First-principles data

## monoclinic RuTiO4 in Cc
r²SCAN+U results
net moment: 0.00 μB per atom

## spinel Sc2MgTe4
r²SCAN+rVV10 results
volume: 31.3 Å³ per atom